monoclinic CoS₂O₇ (space group C2, #5), transition: Néel by r2SCAN linear response, mean field => Néel temperature in the mean-field approximation (linear response) 20 K